Relaxed structures from a DFT study of RuCp2 adsorbed on hydroxylated tetragonal SrTiO3(001), SrO-ended, with 3.3 OH that bridge two Sr and 3.3 lattice OH per nm²

They can include metastable forms and reference structures, such as a clean host or a free molecule. Learned potentials proposed many of the starting structures, and made any amorphous part.

A slab (C10H26O64RuSr24Ti16), relaxed in r2SCAN+rVV10 with the first 52 atoms held:
141
Lattice="11.0046 0 0 0 11.0046 0 0 0 34" pbc="T T F"
H 7.202 3.811 5.001
H 1.052 4.454 5.002
H 1.699 9.312 5
H 6.559 9.95 5.001
O 7.132 3.881 5.954
O 1.125 4.382 5.954
O 1.627 9.383 5.953
O 6.628 9.88 5.954
H 8.071 2.937 6.75
H 2.567 8.441 6.75
H 5.689 10.823 6.749
H 0.185 5.322 6.752
O 5.189 0.32 7.47
O 8.568 2.433 7.471
O 10.689 5.822 7.472
O 3.065 7.939 7.47
Sr 2.659 0.046 7.571
O 10.838 0.168 7.592
O 2.918 2.586 7.591
Sr 0.096 2.71 7.569
Sr 5.461 2.849 7.569
Sr 2.797 5.41 7.571
Sr 8.16 5.549 7.572
O 5.336 5.67 7.591
O 8.421 8.091 7.593
Sr 5.598 8.211 7.57
Sr 10.963 8.352 7.569
Sr 8.299 10.91 7.571
O 6.912 4.096 9.231
O 1.341 4.164 9.23
O 1.41 9.598 9.231
O 6.843 9.667 9.232
Ti 10.989 0.018 9.427
O 6.875 1.38 9.446
Ti 2.769 2.735 9.428
O 9.629 4.127 9.438
Ti 5.487 5.519 9.428
O 1.373 6.882 9.445
Ti 8.273 8.237 9.431
O 4.128 9.629 9.438
Ti 5.491 0.014 9.511
O 1.373 1.379 9.488
Ti 8.268 2.739 9.513
O 4.128 4.127 9.488
Ti 10.993 5.516 9.513
O 6.875 6.882 9.488
Ti 2.765 8.243 9.513
O 9.63 9.63 9.49
O 4.135 1.363 9.721
O 9.615 1.387 9.721
O 4.112 6.889 9.72
O 9.636 6.866 9.723
Sr 2.703 0.039 11.433
Sr 0.052 2.719 11.43
Sr 5.465 2.803 11.433
O 2.595 2.912 11.431
O 8.105 2.909 11.432
O 0.149 5.349 11.432
O 5.657 5.346 11.432
Sr 2.788 5.452 11.435
Sr 8.2 5.535 11.432
Sr 5.55 8.216 11.431
Sr 10.972 8.305 11.43
O 2.607 8.411 11.432
O 8.093 8.415 11.43
O 0.159 10.848 11.429
O 5.647 10.852 11.432
Sr 8.286 10.956 11.431
O 4.138 1.368 13.147
O 9.621 1.39 13.134
O 4.118 6.894 13.148
O 9.64 6.87 13.135
Ti 5.488 0.01 13.35
Ti 10.988 0.022 13.422
O 1.375 1.381 13.368
O 6.881 1.376 13.415
Ti 2.767 2.737 13.437
Ti 8.263 2.734 13.353
O 4.126 4.13 13.375
O 9.63 4.131 13.435
Ti 5.486 5.519 13.437
Ti 10.986 5.514 13.353
O 1.375 6.884 13.415
O 6.88 6.877 13.369
Ti 2.757 8.239 13.351
Ti 8.269 8.234 13.423
O 4.127 9.633 13.438
O 9.629 9.632 13.37
O 6.913 4.092 13.635
O 1.341 4.167 13.635
O 1.411 9.6 13.623
O 6.843 9.663 13.624
Sr 2.669 0.044 15.289
O 10.843 0.168 15.262
O 2.912 2.59 15.274
Sr 0.096 2.714 15.304
Sr 5.459 2.851 15.302
Sr 2.793 5.406 15.303
Sr 8.158 5.542 15.305
O 5.341 5.668 15.275
O 8.415 8.09 15.264
Sr 5.583 8.211 15.288
Sr 10.966 8.366 15.292
Sr 8.29 10.895 15.294
O 5.201 0.329 15.396
O 8.57 2.422 15.391
O 10.69 5.837 15.391
O 3.053 7.932 15.398
H 8.074 2.922 16.116
H 0.179 5.335 16.116
H 2.575 8.429 16.132
H 5.677 10.832 16.129
O 7.133 3.854 16.914
O 1.119 4.401 16.914
O 1.648 9.415 16.897
O 6.6 9.848 16.896
H 10.71 0.277 17.345
H 8.523 8.011 17.367
H 1.467 9.374 17.837
H 6.777 9.9 17.837
H 7.238 3.82 17.866
H 1.014 4.435 17.866
H 8.197 0.881 18.215
H 0.037 7.418 18.225
C 10.382 0.367 18.377
C 8.858 7.931 18.398
C 9.057 0.655 18.831
C 10.186 7.648 18.845
C 0.195 0.164 19.531
Ru 9.624 9.657 19.521
H 1.252 10.949 19.525
C 8.049 8.145 19.556
H 6.992 8.364 19.557
C 9.057 0.624 20.26
C 10.197 7.693 20.273
C 10.384 0.323 20.692
C 8.873 7.998 20.713
H 8.206 0.804 20.898
H 0.048 7.519 20.907
H 10.712 0.234 21.716
H 8.553 8.096 21.739

A slab (C10H26O64RuSr24Ti16), relaxed in r2SCAN+rVV10 with the first 52 atoms held:
141
Lattice="11.0046 0 0 0 11.0046 0 0 0 34" pbc="T T F"
H 7.202 3.811 5.001
H 1.052 4.454 5.002
H 1.699 9.312 5
H 6.559 9.95 5.001
O 7.132 3.881 5.954
O 1.125 4.382 5.954
O 1.627 9.383 5.953
O 6.628 9.88 5.954
H 8.071 2.937 6.75
H 2.567 8.441 6.75
H 5.689 10.823 6.749
H 0.185 5.322 6.752
O 5.189 0.32 7.47
O 8.568 2.433 7.471
O 10.689 5.822 7.472
O 3.065 7.939 7.47
Sr 2.659 0.046 7.571
O 10.838 0.168 7.592
O 2.918 2.586 7.591
Sr 0.096 2.71 7.569
Sr 5.461 2.849 7.569
Sr 2.797 5.41 7.571
Sr 8.16 5.549 7.572
O 5.336 5.67 7.591
O 8.421 8.091 7.593
Sr 5.598 8.211 7.57
Sr 10.963 8.352 7.569
Sr 8.299 10.91 7.571
O 6.912 4.096 9.231
O 1.341 4.164 9.23
O 1.41 9.598 9.231
O 6.843 9.667 9.232
Ti 10.989 0.018 9.427
O 6.875 1.38 9.446
Ti 2.769 2.735 9.428
O 9.629 4.127 9.438
Ti 5.487 5.519 9.428
O 1.373 6.882 9.445
Ti 8.273 8.237 9.431
O 4.128 9.629 9.438
Ti 5.491 0.014 9.511
O 1.373 1.379 9.488
Ti 8.268 2.739 9.513
O 4.128 4.127 9.488
Ti 10.993 5.516 9.513
O 6.875 6.882 9.488
Ti 2.765 8.243 9.513
O 9.63 9.63 9.49
O 4.135 1.363 9.721
O 9.615 1.387 9.721
O 4.112 6.889 9.72
O 9.636 6.866 9.723
Sr 2.699 0.04 11.431
Sr 0.048 2.712 11.432
Sr 5.47 2.802 11.43
O 2.586 2.904 11.428
O 8.119 2.915 11.432
O 0.134 5.338 11.43
O 5.667 5.349 11.426
Sr 2.782 5.452 11.43
Sr 8.204 5.542 11.433
Sr 5.555 8.218 11.426
Sr 10.968 8.308 11.435
O 2.612 8.426 11.43
O 8.097 8.411 11.436
O 5.641 10.842 11.434
O 0.156 10.854 11.437
Sr 8.29 10.954 11.439
O 4.134 1.362 13.143
O 4.126 6.9 13.125
O 9.636 6.864 13.147
O 9.627 1.396 13.155
O 4.124 4.129 13.34
Ti 10.99 5.518 13.348
Ti 2.756 8.234 13.35
Ti 5.494 0.015 13.351
Ti 10.985 0.013 13.44
O 1.377 1.376 13.389
O 6.883 1.378 13.38
Ti 2.767 2.741 13.427
Ti 8.26 2.734 13.35
Ti 5.48 5.517 13.424
O 1.374 6.878 13.372
O 6.881 6.878 13.391
Ti 8.272 8.245 13.443
O 9.63 9.633 13.369
O 9.628 4.13 13.463
O 4.128 9.635 13.476
O 6.914 4.097 13.624
O 1.337 4.159 13.626
O 1.412 9.598 13.634
O 6.845 9.663 13.635
Sr 2.71 0.083 15.266
O 10.827 0.148 15.286
O 2.937 2.62 15.267
Sr 0.065 2.689 15.28
Sr 5.476 2.892 15.299
Sr 2.764 5.367 15.313
O 5.3 5.637 15.259
Sr 8.187 5.57 15.276
O 8.448 8.111 15.282
Sr 5.541 8.163 15.262
Sr 11.002 8.372 15.325
Sr 8.252 10.884 15.338
O 5.254 0.383 15.395
O 8.525 2.404 15.404
O 10.732 5.853 15.392
O 3.013 7.871 15.371
H 8.07 2.949 16.119
H 0.177 5.313 16.117
H 2.6 8.444 16.101
H 5.654 10.797 16.113
O 7.171 3.959 16.897
O 1.061 4.323 16.923
O 1.785 9.449 16.885
O 6.456 9.741 16.877
H 10.592 10.615 17.391
H 8.597 8.773 17.581
H 6.863 1.316 17.822
H 1.768 9.349 17.838
H 6.652 9.858 17.809
H 7.156 3.891 17.852
H 0.992 4.409 17.875
C 10.245 10.129 18.296
C 9.209 9.146 18.397
C 7.193 1.272 18.848
H 8.914 2.702 18.884
C 8.274 2.014 19.416
C 10.792 10.322 19.603
Ru 8.696 10.89 19.634
C 9.11 8.747 19.766
H 5.752 10.832 19.771
C 6.602 0.483 19.882
H 0.588 11.001 19.858
H 8.418 8.021 20.164
C 10.091 9.47 20.511
C 8.35 1.684 20.804
C 7.318 0.739 21.091
H 9.063 2.078 21.512
H 10.269 9.39 21.572
H 7.113 0.297 22.054

A slab (C10H26O64RuSr24Ti16), relaxed in r2SCAN+rVV10 with the first 52 atoms held:
141
Lattice="11.0046 0 0 0 11.0046 0 0 0 34" pbc="T T F"
H 7.202 3.811 5.001
H 1.052 4.454 5.002
H 1.699 9.312 5
H 6.559 9.95 5.001
O 7.132 3.881 5.954
O 1.125 4.382 5.954
O 1.627 9.383 5.953
O 6.628 9.88 5.954
H 8.071 2.937 6.75
H 2.567 8.441 6.75
H 5.689 10.823 6.749
H 0.185 5.322 6.752
O 5.189 0.32 7.47
O 8.568 2.433 7.471
O 10.689 5.822 7.472
O 3.065 7.939 7.47
Sr 2.659 0.046 7.571
O 10.838 0.168 7.592
O 2.918 2.586 7.591
Sr 0.096 2.71 7.569
Sr 5.461 2.849 7.569
Sr 2.797 5.41 7.571
Sr 8.16 5.549 7.572
O 5.336 5.67 7.591
O 8.421 8.091 7.593
Sr 5.598 8.211 7.57
Sr 10.963 8.352 7.569
Sr 8.299 10.91 7.571
O 6.912 4.096 9.231
O 1.341 4.164 9.23
O 1.41 9.598 9.231
O 6.843 9.667 9.232
Ti 10.989 0.018 9.427
O 6.875 1.38 9.446
Ti 2.769 2.735 9.428
O 9.629 4.127 9.438
Ti 5.487 5.519 9.428
O 1.373 6.882 9.445
Ti 8.273 8.237 9.431
O 4.128 9.629 9.438
Ti 5.491 0.014 9.511
O 1.373 1.379 9.488
Ti 8.268 2.739 9.513
O 4.128 4.127 9.488
Ti 10.993 5.516 9.513
O 6.875 6.882 9.488
Ti 2.765 8.243 9.513
O 9.63 9.63 9.49
O 4.135 1.363 9.721
O 9.615 1.387 9.721
O 4.112 6.889 9.72
O 9.636 6.866 9.723
Sr 2.699 0.035 11.432
Sr 0.049 2.714 11.433
Sr 5.469 2.801 11.43
O 2.591 2.911 11.429
O 8.109 2.907 11.433
O 0.145 5.349 11.431
O 5.661 5.345 11.428
Sr 2.784 5.453 11.43
Sr 8.205 5.54 11.433
Sr 5.554 8.223 11.429
Sr 10.969 8.307 11.434
O 2.603 8.413 11.431
O 8.097 8.416 11.432
O 0.155 10.85 11.433
O 5.651 10.853 11.433
Sr 8.29 10.954 11.435
O 4.136 1.367 13.136
O 4.116 6.891 13.133
O 9.639 6.869 13.145
O 9.618 1.39 13.151
Ti 5.487 0.014 13.353
Ti 10.99 0.017 13.438
O 1.376 1.376 13.371
O 6.876 1.382 13.417
Ti 2.768 2.732 13.425
Ti 8.262 2.739 13.35
O 4.126 4.129 13.371
O 9.629 4.13 13.437
Ti 5.487 5.525 13.421
Ti 10.994 5.516 13.351
O 1.377 6.879 13.413
O 6.876 6.885 13.367
Ti 2.764 8.239 13.353
Ti 8.27 8.24 13.437
O 4.128 9.632 13.434
O 9.63 9.631 13.376
O 6.913 4.099 13.622
O 1.34 4.162 13.625
O 1.411 9.595 13.635
O 6.844 9.67 13.636
Sr 2.656 0.04 15.306
O 10.844 0.165 15.276
O 2.912 2.588 15.267
Sr 0.082 2.709 15.29
Sr 5.466 2.863 15.292
Sr 2.791 5.394 15.293
Sr 8.171 5.547 15.288
O 5.341 5.671 15.261
O 8.414 8.091 15.274
Sr 5.599 8.218 15.305
Sr 10.961 8.354 15.302
Sr 8.296 10.91 15.303
O 5.186 0.333 15.392
O 8.555 2.432 15.4
O 10.701 5.832 15.393
O 3.068 7.924 15.389
H 8.079 2.928 16.135
H 0.176 5.331 16.126
H 2.572 8.425 16.115
H 5.682 10.837 16.117
O 7.146 3.917 16.899
O 1.097 4.352 16.893
O 1.631 9.354 16.915
O 6.625 9.905 16.914
H 5.229 5.823 17.336
H 3.041 2.549 17.39
H 6.964 3.902 17.84
H 1.271 4.422 17.834
H 1.74 9.316 17.867
H 6.522 9.936 17.866
H 2.705 6.451 18.154
H 5.558 1.999 18.279
C 3.369 2.495 18.424
C 4.888 5.939 18.361
C 3.555 6.234 18.787
C 4.695 2.23 18.889
Ru 4.114 4.245 19.525
C 5.685 5.759 19.533
C 2.547 2.723 19.571
H 1.488 2.932 19.558
H 6.742 5.539 19.55
C 3.53 6.23 20.216
C 4.692 2.298 20.316
C 3.362 2.601 20.738
C 4.85 5.939 20.677
H 2.668 6.422 20.836
H 5.543 2.14 20.96
H 5.16 5.87 21.708
H 3.03 2.714 21.758
